* GdBeGe [P63/mmc], elements: metals: r²SCAN lowest E_f (antisite pair) 1.40 eV
* Hf5Ge4 [Pnma], (010) surface: r²SCAN work function 4.91 eV
* Nb₂Al₃Gd₄TlO₁₆ [P2₁/c, no. 14]: HSE calculated smallest valence-to-conduction band separation at the same k-point 4.10 eV
* (212) ZnCu₂Pt surface [P4/mmm, no. 123]: r2SCAN+rVV10 work function 4.71 eV
* Mo₆MgCaS₈ [P1̄, no. 2]: HSE calculated band gap in the presence of spin-orbit coupling 2.00 eV
* lithium dichromate [C2/c, no. 15]: r²SCAN net spin moment 0.00 Bohr magnetons per atom
* Al₂Ag₂Te₃S [C2, no. 5]: HSE calculated bandgap energy 2.16 eV
* AlPt₂Sr₂ [C2/c, no. 15]: r²SCAN area-averaged γ of the equilibrium crystal shape (ECS) 0.84 J m⁻², Wulff area fraction of the main facet family 25 %, degree of flatness of the equilibrium particle shape 1.04, elongation of the Wulff shape 1.1, ECS sphericity 0.95, formation energy of a 5-nanometer particle -0.813 eV per atom